First-principles data

With r2SCAN+D3(BJ)-ATM, we obtain for tetragonal intermetallic Zr2Ag3 (P4/nmm) a theoretical band gap of 0.00 eV.
With r2SCAN+rVV10, we obtain for a (11-20)-oriented surface of hexagonal titanium vanadium indium carbide TiVInC (P63mc) (d_slab = 4.6 Å) a density of states within about 0.2 eV of the Fermi level of 0.450 states/eV per atom.
With r²SCAN, we obtain for the (110) surface of CoPt2 (I41/amd) (8.0 Å film) a density of states within about 0.2 eV of the Fermi level of 0.876 states/eV per atom, a spin polarisation near the Fermi level of -33.36 % and a largest spin moment on one atom of 2.324 μB.
With BEEF-vdW, we obtain for a (100)-oriented surface of tetragonal potassium indium bromide K3InBr4 (I4/mmm) (d_slab = 16.3 Å) an electron affinity of 2.17 eV.
Calculations on a neutral Mg-on-Ga antisite in MgGaAlO4 (Cm) (28-atom cell) with DD-RSH-CAM yield a theoretical widest gap near the Fermi level of 4.369 eV, a theoretical gap between filled and empty levels of 2.732 eV, a net spin moment of the cell of 1 μB and a largest spin moment on one atom of 0.753 μB.
With HSE06, we obtain for neutral Cu_{i} in orthorhombic strontium copper oxide SrCu3O4 (Cmmm) (32 atoms per supercell) (remark: doubtful: the moment doesn't fit the electron count, so bands are partly filled on this k-mesh) a theoretical widest gap near the Fermi level of 2.017 eV, a theoretical gap between filled and empty levels of 0.000 eV, a net spin moment of the cell of 4.5 μB and a largest spin moment on one atom of 0.646 μB.
Calculations on a (11-20)-oriented surface of rhombohedral ordered Hg0.5Zn0.5S0.5Se0.5 (R3m) (d_slab = 8.1 Å) with LDA yield an ionization potential of 5.90 eV.
With r²SCAN, we obtain for monoclinic ordered Cd0.4Hg0.6Se0.4Te0.2S0.4 (Pm) a volume of 29.1 Å³/atom.
With MACE-MPA-0 (machine-learned potential), we obtain for PbSn5Se6 (C2/m) a formation energy of -0.46 eV/atom.
With HSE06, we obtain for a (100)-oriented surface of tetragonal intermetallic La2Zn2In (P4/mbm) (d_slab = 10.8 Å) a density of states within about 0.2 eV of the Fermi level of 0.676 states/eV per atom.
Calculations on neutral O_{i} in monoclinic scandium indium aluminum nitride Sc3InAl3N7 (Cm) (relative to the pure elements, supercell of 42 atoms) with LDA (remark: doubtful: it includes the strain energy of another functional's geometry) yield a formation energy of -0.76 eV.
With HSE06, we obtain for neutral Zn_{i} in tetragonal intermetallic LaScZn2 (P4/mmm) (32 atoms per supercell) a density of states within about 0.4 eV of the Fermi level of 0.610 states/eV per atom.
Calculations on a neutral O vacancy (1-fold site) in NiRe2O8 (P-3m1) (33-atom cell, from the pure elements) with r2SCAN+rVV10 (remark: doubtful) yield a formation energy of 3.89 eV.
Calculations on the (101) surface of Y5CuGa4 (P4/mmm) (3.4 Å film) with r²SCAN yield a density of states within about 0.2 eV of the Fermi level of 1.000 states/eV per atom.
With r²SCAN, we obtain for H_{Ge} in zinc-blende Si0.5Ge0.5 (F-43m) (site fraction 1/27) a lattice constant a of 5.530 Å, a mean distance from the doped site to its 4 nearest neighbours of 2.445 Å and a change in volume per atom of -0.798 %.
Calculations on neutral V_{Ni} in cubic intermetallic RhNiAuIn (F-43m) (32 atoms per supercell) with r²SCAN yield a mean outward shift of the defect site's first shell of neighbours of -0.054 Å and a largest shift of a host atom of 0.074 Å.
Calculations on Ge substituting for In (11-fold site) in Au7In6Sn2 (R3) (1 in 12) with MACE-MPA-0 (machine-learned potential) yield a substitution energy of 0.44 eV.
With r²SCAN, we obtain for the (10-10) surface of MgSc2Hf (R-3m) (3.7 Å film) (remark: doubtful: the cells may differ in a second way, such as a distortion that only some of them made, so their differences needn't come from the stated change) a mean distance to the nearest neighbour of 2.989 Å and a shortest distance between two atoms of 2.871 Å.
Calculations on Cd_{Al} (site 1 of 4) in trigonal titanium molybdenum aluminum nitride Ti5Mo3Al4N4 (P3m1) (x_Cd = 8.33%) with PBEsol yield a density of states within about 0.4 eV of the Fermi level of 0.563 states/eV per atom.
With PBEsol, we obtain for Mg4GaSn (P4/mmm) an elastic constant C33 of 74.31 GPa, an elastic constant C44 of 28.42 GPa, a Poisson's ratio (Hill average) of 0.254, a longitudinal speed of sound in a polycrystal of 4.840 km/s, a transverse speed of sound in a polycrystal of 2.779 km/s and an elastic Debye temperature of 318.9 K.
With MEAM (force field), we obtain for Cr8Ni (C2/m) a volume of 11.8 Å³/atom.
With PBEsol, we obtain for tetragonal yttrium nickel silicide YNi3Si3 (I4/mmm) a density of states within about 0.4 eV of the Fermi level of 0.373 states/eV per atom.
With PET-OMAD-S (machine-learned potential), we obtain for K substituting for Na in NaHf2N3 (P-3m1) (1 in 4) a substitution energy of 0.59 eV.
Calculations on a (11-20)-oriented surface of trigonal uranium copper phosphide UCu2P2 (P-3m1) (d_slab = 3.8 Å) with PBEsol (remark: doubtful) yield a density of states within about 0.2 eV of the Fermi level of 1.367 states/eV per atom and a spin polarisation near the Fermi level of 93.55 %.
With rVV10, we obtain for an isolated sheet of monoclinic ordered Hf0.5Zr0.5S1.25Te0.75 (Pm) (layer count 1) a cleavage energy of 0.36 J/m2.
With r2SCAN+SOC, we obtain for a (001)-oriented surface of monoclinic intermetallic Pd3AgZn (C2/m) (d_slab = 14.1 Å) (remark: doubtful: it includes the strain energy of another functional's geometry) a surface energy of 1.45 J/m2.
With r2SCAN+D3(BJ), we obtain for Se_{Si} in orthorhombic SiS2 (site fraction 1/12) a substitution energy of 4.07 eV.
With OFR2, we obtain for tetragonal intermetallic CrFe2Rh (I4/mmm) (remark: doubtful: it includes the strain energy of another functional's geometry) a formation energy of 0.03 eV/atom.
With HSE06+D3(BJ), we obtain for hexagonal ordered InSe0.75S0.25 (P63mc) a theoretical widest gap near the Fermi level of 1.273 eV and a theoretical gap between filled and empty levels of 1.273 eV.
Calculations on orthorhombic SrYAgSTe2 (Cmcm) with r²SCAN yield a theoretical widest gap near the Fermi level of 1.273 eV and a theoretical gap between filled and empty levels of 1.273 eV.
With PBEsol, we obtain for a (11-20)-oriented surface of O3-NaTiS2 (d_slab = 10.4 Å) a density of states within about 0.2 eV of the Fermi level of 0.446 states/eV per atom.
Calculations on a (100)-oriented surface of tetragonal intermetallic WPtAu (P4/nmm) (d_slab = 6.9 Å) with HSEsol (remark: doubtful: it includes the strain energy of another functional's geometry) yield a surface energy of 2.57 J/m2.